Relaxed structures from a DFT study of these cases, among others:
- the reaction 1/2 Cl2(g) → Cl(surface) on Ir(111), with a quarter layer of O in fcc hollows (2×2), after adsorbing 3.9 Cl per nm²
- the reaction Cl(g) → Cl(surface) on Ir(111), with a quarter layer of O in fcc hollows (2×2), after adsorbing 3.9 Cl per nm²
- the reaction HCl(g) → Cl(surface) + 1/2 H2(g) on Ir(111), with a quarter layer of O in fcc hollows (2×2), after adsorbing 3.9 Cl per nm²
- the removal of one surface atom as IrCl(g) on Ir(111), with a quarter layer of O in fcc hollows (2×2), after adsorbing 3.9 Cl per nm²
- the removal of one surface atom as Ir(g) on Ir(111), with a quarter layer of O in fcc hollows (2×2)
- the reaction 1/2 Cl2(g) → Cl(surface) on Ir(111), with a quarter layer of O in fcc hollows (2×2), after adsorbing 7.9 Cl per nm²
- the reaction Cl(g) → Cl(surface) on Ir(111), with a quarter layer of O in fcc hollows (2×2), after adsorbing 7.9 Cl per nm²
- the reaction HCl(g) → Cl(surface) + 1/2 H2(g) on Ir(111), with a quarter layer of O in fcc hollows (2×2), after adsorbing 7.9 Cl per nm²

They can include metastable forms and reference structures, such as a clean host or a free molecule. Learned potentials proposed many of the starting structures, and made any amorphous part.

The starting surface (Ir64O4), relaxed in r2SCAN+rVV10 with the first 32 atoms held:
68
Lattice="10.8437 0 0 -5.4218 9.3909 0 0 0 27" pbc="T T F"
Ir 0 1.565 2
Ir 2.711 1.565 2
Ir 5.422 1.565 2
Ir 8.133 1.565 2
Ir -1.355 3.913 2
Ir 1.355 3.913 2
Ir 4.066 3.913 2
Ir 6.777 3.913 2
Ir -2.711 6.261 2
Ir 0 6.261 2
Ir 2.711 6.261 2
Ir 5.422 6.261 2
Ir -4.066 8.608 2
Ir -1.355 8.608 2
Ir 1.355 8.608 2
Ir 4.066 8.608 2
Ir 1.355 0.783 4.213
Ir 4.066 0.783 4.213
Ir 6.777 0.783 4.213
Ir 9.488 0.783 4.213
Ir 0 3.13 4.213
Ir 2.711 3.13 4.213
Ir 5.422 3.13 4.213
Ir 8.133 3.13 4.213
Ir -1.356 5.478 4.213
Ir 1.355 5.478 4.213
Ir 4.066 5.478 4.213
Ir 6.777 5.478 4.213
Ir -2.711 7.826 4.213
Ir 0 7.826 4.213
Ir 2.711 7.826 4.213
Ir 5.422 7.826 4.213
Ir 1.353 2.349 6.399
Ir 6.775 2.349 6.399
Ir -1.356 2.351 6.381
Ir 4.066 2.351 6.381
Ir -2.708 4.694 6.382
Ir -0.003 4.694 6.381
Ir 2.714 4.694 6.382
Ir 5.418 4.694 6.382
Ir -4.067 7.046 6.382
Ir -1.357 7.044 6.399
Ir 1.355 7.046 6.381
Ir 4.064 7.044 6.399
Ir -5.419 9.389 6.381
Ir -2.714 9.39 6.381
Ir 0.003 9.389 6.382
Ir 2.708 9.39 6.381
Ir 0.066 1.6 8.639
Ir 2.65 1.6 8.635
Ir 5.488 1.599 8.638
Ir 8.073 1.599 8.635
Ir 1.359 3.84 8.639
Ir 6.78 3.838 8.639
Ir -1.352 3.911 8.561
Ir 4.07 3.911 8.561
Ir -2.645 6.296 8.639
Ir -0.06 6.295 8.635
Ir 2.776 6.294 8.639
Ir 5.36 6.296 8.635
Ir -1.352 8.534 8.639
Ir 4.069 8.535 8.639
Ir -4.062 8.606 8.561
Ir 1.36 8.606 8.561
O 4.07 0.781 9.826
O 9.491 0.781 9.827
O 1.358 5.477 9.828
O 6.78 5.477 9.825

The surface at one coverage (Cl4Ir64O4), relaxed in r2SCAN+rVV10 with the first 32 atoms held:
72
Lattice="10.8437 0 0 -5.4218 9.3909 0 0 0 27" pbc="T T F"
Ir 0 1.565 2
Ir 2.711 1.565 2
Ir 5.422 1.565 2
Ir 8.133 1.565 2
Ir -1.355 3.913 2
Ir 1.355 3.913 2
Ir 4.066 3.913 2
Ir 6.777 3.913 2
Ir -2.711 6.261 2
Ir 0 6.261 2
Ir 2.711 6.261 2
Ir 5.422 6.261 2
Ir -4.066 8.608 2
Ir -1.355 8.608 2
Ir 1.355 8.608 2
Ir 4.066 8.608 2
Ir 1.355 0.783 4.213
Ir 4.066 0.783 4.213
Ir 6.777 0.783 4.213
Ir 9.488 0.783 4.213
Ir 0 3.13 4.213
Ir 2.711 3.13 4.213
Ir 5.422 3.13 4.213
Ir 8.133 3.13 4.213
Ir -1.356 5.478 4.213
Ir 1.355 5.478 4.213
Ir 4.066 5.478 4.213
Ir 6.777 5.478 4.213
Ir -2.711 7.826 4.213
Ir 0 7.826 4.213
Ir 2.711 7.826 4.213
Ir 5.422 7.826 4.213
Ir -0.002 0.011 6.393
Ir 2.708 0.001 6.381
Ir 5.421 0.011 6.393
Ir 8.131 0.002 6.382
Ir -1.347 2.342 6.394
Ir 1.345 2.343 6.393
Ir 4.076 2.343 6.394
Ir 6.767 2.343 6.394
Ir -2.713 4.707 6.393
Ir -0.003 4.697 6.381
Ir 2.71 4.707 6.393
Ir 5.42 4.697 6.382
Ir -4.058 7.037 6.394
Ir -1.366 7.039 6.393
Ir 1.365 7.038 6.394
Ir 4.056 7.039 6.394
Ir 2.71 1.483 8.615
Ir 8.133 1.485 8.618
Ir 0.001 1.566 8.635
Ir 5.421 1.565 8.633
Ir -1.288 3.952 8.616
Ir 1.284 3.954 8.616
Ir 4.139 3.955 8.618
Ir 6.708 3.954 8.618
Ir -0.001 6.179 8.615
Ir 5.422 6.18 8.618
Ir -2.71 6.262 8.635
Ir 2.71 6.26 8.633
Ir -3.999 8.648 8.615
Ir -1.426 8.649 8.615
Ir 1.427 8.65 8.618
Ir 3.996 8.649 8.619
O 2.711 3.131 9.774
O 8.132 3.13 9.782
O 0 7.826 9.777
O 5.421 7.826 9.781
Cl 0.018 1.573 10.922
Cl 5.402 1.56 10.92
Cl 2.696 6.246 10.92
Cl -2.698 6.274 10.922

The surface at one coverage (Cl8Ir64O4), relaxed in r2SCAN+rVV10 with the first 32 atoms held:
76
Lattice="10.8437 0 0 -5.4218 9.3909 0 0 0 27" pbc="T T F"
Ir 0 1.565 2
Ir 2.711 1.565 2
Ir 5.422 1.565 2
Ir 8.133 1.565 2
Ir -1.355 3.913 2
Ir 1.355 3.913 2
Ir 4.066 3.913 2
Ir 6.777 3.913 2
Ir -2.711 6.261 2
Ir 0 6.261 2
Ir 2.711 6.261 2
Ir 5.422 6.261 2
Ir -4.066 8.608 2
Ir -1.355 8.608 2
Ir 1.355 8.608 2
Ir 4.066 8.608 2
Ir 1.355 0.783 4.213
Ir 4.066 0.783 4.213
Ir 6.777 0.783 4.213
Ir 9.488 0.783 4.213
Ir 0 3.13 4.213
Ir 2.711 3.13 4.213
Ir 5.422 3.13 4.213
Ir 8.133 3.13 4.213
Ir -1.356 5.478 4.213
Ir 1.355 5.478 4.213
Ir 4.066 5.478 4.213
Ir 6.777 5.478 4.213
Ir -2.711 7.826 4.213
Ir 0 7.826 4.213
Ir 2.711 7.826 4.213
Ir 5.422 7.826 4.213
Ir 2.713 0.003 6.415
Ir 5.416 0.003 6.414
Ir 8.135 0.003 6.415
Ir 10.838 0.003 6.414
Ir 1.353 2.349 6.366
Ir 4.064 2.344 6.415
Ir 6.774 2.349 6.366
Ir 9.486 2.344 6.415
Ir 0.002 4.699 6.415
Ir 2.705 4.699 6.414
Ir 5.424 4.699 6.415
Ir 8.127 4.699 6.414
Ir -1.358 7.045 6.366
Ir 1.353 7.04 6.415
Ir 4.063 7.045 6.366
Ir 6.775 7.04 6.415
Ir 0.071 1.607 8.614
Ir 2.638 1.607 8.615
Ir 5.493 1.607 8.614
Ir 8.059 1.607 8.615
Ir 1.355 3.83 8.614
Ir 6.777 3.83 8.614
Ir -1.356 3.913 8.615
Ir 4.066 3.913 8.615
Ir -2.639 6.303 8.614
Ir -0.073 6.303 8.615
Ir 2.782 6.303 8.614
Ir 5.348 6.303 8.615
Ir -1.356 8.525 8.614
Ir 4.066 8.525 8.614
Ir -4.066 8.608 8.615
Ir 1.355 8.608 8.615
O 4.065 0.783 9.742
O 9.487 0.783 9.742
O 1.354 5.479 9.742
O 6.776 5.479 9.742
Cl 1.356 2.348 10.63
Cl 6.777 2.348 10.63
Cl -1.355 7.043 10.63
Cl 4.067 7.043 10.63
Cl -1.359 3.915 10.922
Cl 4.064 3.914 10.923
Cl -4.069 8.61 10.923
Cl 1.353 8.61 10.923

The surface at one coverage (Cl12Ir64O4, net moment 0.5 μB), relaxed in r2SCAN+rVV10 with the first 32 atoms held:
80
Lattice="10.8437 0 0 -5.4218 9.3909 0 0 0 27" pbc="T T F"
Ir 0 1.565 2
Ir 2.711 1.565 2
Ir 5.422 1.565 2
Ir 8.133 1.565 2
Ir -1.355 3.913 2
Ir 1.355 3.913 2
Ir 4.066 3.913 2
Ir 6.777 3.913 2
Ir -2.711 6.261 2
Ir 0 6.261 2
Ir 2.711 6.261 2
Ir 5.422 6.261 2
Ir -4.066 8.608 2
Ir -1.355 8.608 2
Ir 1.355 8.608 2
Ir 4.066 8.608 2
Ir 1.355 0.783 4.213
Ir 4.066 0.783 4.213
Ir 6.777 0.783 4.213
Ir 9.488 0.783 4.213
Ir 0 3.13 4.213
Ir 2.711 3.13 4.213
Ir 5.422 3.13 4.213
Ir 8.133 3.13 4.213
Ir -1.356 5.478 4.213
Ir 1.355 5.478 4.213
Ir 4.066 5.478 4.213
Ir 6.777 5.478 4.213
Ir -2.711 7.826 4.213
Ir 0 7.826 4.213
Ir 2.711 7.826 4.213
Ir 5.422 7.826 4.213
Ir 2.702 0.001 6.405
Ir -1.334 2.334 6.437
Ir 4.037 2.338 6.431
Ir 1.361 2.353 6.399
Ir 6.784 2.351 6.425
Ir -2.704 4.685 6.385
Ir 0.027 4.691 6.388
Ir 2.702 4.704 6.398
Ir 5.425 4.685 6.388
Ir -4.066 7.046 6.433
Ir 4.046 7.043 6.411
Ir -1.346 7.062 6.407
Ir 1.357 7.051 6.419
Ir -5.413 9.38 6.407
Ir 2.708 9.387 6.448
Ir 5.425 0.024 6.453
Ir -1.306 3.87 8.537
Ir 4.062 3.88 8.502
Ir -2.642 6.291 8.534
Ir 5.342 6.261 8.505
Ir 0.008 1.497 8.583
Ir 2.722 1.504 8.588
Ir 8.183 1.573 8.618
Ir 6.798 3.921 8.578
Ir 0.022 6.343 8.555
Ir 4.027 8.545 8.556
Ir -1.313 8.611 8.592
Ir 1.355 8.675 8.612
Ir 5.395 1.602 8.668
Ir 1.414 3.833 8.68
O 1.556 5.656 9.374
O 6.753 7.067 9.64
O 1.339 0.609 9.781
O 6.917 4.239 10.398
Cl 4.133 5.268 10.445
Cl -1.337 5.341 10.493
Cl 8.57 1.897 10.837
Cl 1.424 3.342 10.947
Cl 1.346 8.358 10.865
Cl 4.404 8.415 10.88
Cl -1.805 8.534 10.944
Ir -4.136 8.441 11.029
Cl 5.094 2.133 11.154
Ir 5.755 4.312 11.876
Cl 6.624 6.522 12.542
Cl 1.231 0.431 12.836
Cl 7.274 3.429 13.306
Cl 4.172 4.441 13.509

The surface at one coverage (Cl12Ir64O4, net moment 0.5 μB), relaxed in r2SCAN+rVV10 with the first 32 atoms held:
80
Lattice="10.8437 0 0 -5.4218 9.3909 0 0 0 27" pbc="T T F"
Ir 0 1.565 2
Ir 2.711 1.565 2
Ir 5.422 1.565 2
Ir 8.133 1.565 2
Ir -1.355 3.913 2
Ir 1.355 3.913 2
Ir 4.066 3.913 2
Ir 6.777 3.913 2
Ir -2.711 6.261 2
Ir 0 6.261 2
Ir 2.711 6.261 2
Ir 5.422 6.261 2
Ir -4.066 8.608 2
Ir -1.355 8.608 2
Ir 1.355 8.608 2
Ir 4.066 8.608 2
Ir 1.355 0.783 4.213
Ir 4.066 0.783 4.213
Ir 6.777 0.783 4.213
Ir 9.488 0.783 4.213
Ir 0 3.13 4.213
Ir 2.711 3.13 4.213
Ir 5.422 3.13 4.213
Ir 8.133 3.13 4.213
Ir -1.356 5.478 4.213
Ir 1.355 5.478 4.213
Ir 4.066 5.478 4.213
Ir 6.777 5.478 4.213
Ir -2.711 7.826 4.213
Ir 0 7.826 4.213
Ir 2.711 7.826 4.213
Ir 5.422 7.826 4.213
Ir 2.702 0.002 6.406
Ir -1.334 2.334 6.437
Ir 4.037 2.338 6.431
Ir 1.361 2.353 6.399
Ir 6.784 2.351 6.426
Ir -2.703 4.686 6.385
Ir 0.027 4.691 6.388
Ir 2.703 4.704 6.398
Ir 5.425 4.685 6.387
Ir -4.066 7.046 6.433
Ir 4.046 7.043 6.412
Ir -1.346 7.063 6.406
Ir 1.357 7.052 6.419
Ir -5.414 9.38 6.407
Ir 2.708 9.387 6.448
Ir 5.425 0.024 6.453
Ir -1.306 3.869 8.537
Ir 4.062 3.88 8.501
Ir -2.643 6.292 8.533
Ir 5.341 6.261 8.504
Ir 0.007 1.497 8.583
Ir 2.721 1.503 8.588
Ir 8.182 1.572 8.618
Ir 6.798 3.92 8.577
Ir 0.021 6.342 8.556
Ir 4.028 8.545 8.556
Ir -1.314 8.61 8.592
Ir 1.354 8.675 8.612
Ir 5.395 1.602 8.669
Ir 1.414 3.833 8.679
O 1.557 5.656 9.372
O 6.753 7.066 9.641
O 1.338 0.609 9.781
O 6.916 4.238 10.399
Cl 4.134 5.27 10.444
Cl -1.332 5.338 10.494
Cl 8.572 1.895 10.837
Cl 1.431 3.34 10.946
Cl 1.346 8.356 10.865
Cl 4.403 8.414 10.879
Cl -1.806 8.534 10.945
Ir -4.138 8.441 11.028
Cl 5.094 2.132 11.155
Ir 5.755 4.313 11.878
Cl 6.622 6.522 12.544
Cl 1.226 0.428 12.837
Cl 7.269 3.43 13.312
Cl 4.165 4.44 13.502

A gas (Cl2Ir, net moment 3 μB), relaxed in r2SCAN+rVV10:
3
Cl2Ir
Ir 0 0 0.003
Cl 2.176 -0.022 0.061
Cl -2.176 0.022 -0.064

The surface at one coverage (Cl16Ir64O4, net moment 1.5 μB), relaxed in r2SCAN+rVV10 with the first 32 atoms held:
84
Lattice="10.8437 0 0 -5.4218 9.3909 0 0 0 27" pbc="T T F"
Ir 0 1.565 2
Ir 2.711 1.565 2
Ir 5.422 1.565 2
Ir 8.133 1.565 2
Ir -1.355 3.913 2
Ir 1.355 3.913 2
Ir 4.066 3.913 2
Ir 6.777 3.913 2
Ir -2.711 6.261 2
Ir 0 6.261 2
Ir 2.711 6.261 2
Ir 5.422 6.261 2
Ir -4.066 8.608 2
Ir -1.355 8.608 2
Ir 1.355 8.608 2
Ir 4.066 8.608 2
Ir 1.355 0.783 4.213
Ir 4.066 0.783 4.213
Ir 6.777 0.783 4.213
Ir 9.488 0.783 4.213
Ir 0 3.13 4.213
Ir 2.711 3.13 4.213
Ir 5.422 3.13 4.213
Ir 8.133 3.13 4.213
Ir -1.356 5.478 4.213
Ir 1.355 5.478 4.213
Ir 4.066 5.478 4.213
Ir 6.777 5.478 4.213
Ir -2.711 7.826 4.213
Ir 0 7.826 4.213
Ir 2.711 7.826 4.213
Ir 5.422 7.826 4.213
Ir 6.749 7.051 6.348
Ir 2.696 0.024 6.395
Ir 8.142 0.002 6.397
Ir -1.343 2.334 6.4
Ir 1.37 2.334 6.392
Ir 4.09 2.309 6.393
Ir 6.792 2.336 6.437
Ir -2.709 4.694 6.386
Ir 2.708 4.715 6.39
Ir 5.418 4.695 6.413
Ir -1.409 7.066 6.393
Ir 4.084 7.052 6.444
Ir 5.408 9.368 6.378
Ir -0.009 4.717 6.476
Ir 1.341 7.056 6.455
Ir 0.011 9.372 6.455
Ir -1.343 3.891 8.546
Ir 4.078 3.908 8.543
Ir 6.744 3.9 8.514
Ir -4.193 8.647 8.479
Ir 2.655 1.454 8.576
Ir 8.238 1.531 8.593
Ir 0.041 1.593 8.568
Ir 1.385 3.899 8.562
Ir 2.731 6.214 8.605
Ir 5.386 6.208 8.592
Ir 1.473 8.575 8.572
Ir 5.476 1.56 8.663
Cl -2.048 7.112 8.693
Ir 0.138 6.179 8.997
O 4.056 0.393 9.487
O 5.364 7.856 9.716
O 2.877 9.345 9.784
O 0.433 7.902 10.126
Cl 8.621 3 10.533
Cl 2.769 3.203 10.473
Cl 6.346 5.162 10.519
Cl 0.118 1.115 10.935
Cl 5.96 1.564 11.026
Cl 2.986 6.605 10.977
Ir 4.18 8.607 11.103
Cl 0.046 5.195 11.219
Ir -0.788 9.051 11.268
Cl -2.359 7.362 11.583
Cl 3.309 0.945 12.613
Cl 5.518 7.699 12.704
Cl 8.414 0.224 12.764
Cl 0.223 8.082 13.127
Cl 8.293 4.337 13.187
Ir -1.12 6.136 13.164
Cl 0.411 5.008 14.367
Cl -2.251 6.995 14.888
